| compound | system | method | remark | electron affinity (from the bulk band edge, mean of both faces) [eV] |
|---|---|---|---|---|
| a free-standing (100) film of 6 cation layers cut from antipolar orthorhombic (Pbca) HfO2 | indexed on a 10.0 × 5.2 × 5.0 Å cell, with 2 NH3 taken up on each face per 26 Å² cell | one-shot HSE06 on r2SCAN+rVV10 orbitals and geometries | not checked against measurements; sensitive to the arrangement of H; the k-mesh can miss a band edge | -0.79 |